a-InGaZnO4 (cooling rate 270 K/ps), O atom (bonded to 3 In and 1 Ga; 2.97 Å from the defect) at an O vacancy (charge 0; the missing O was bonded to 2 In, 1 Ga and 1 Zn; nearest metals Ga at 1.6 Å, In at 1.9 Å, Zn at 2.0 Å, In at 2.3 Å and In at 3.6 Å)
functional: LAK on r2SCAN geometries
remark: such values missed their lab check; a learned potential made the glass
quadrupole coupling C_Q of ¹⁷O: 1.98 MHz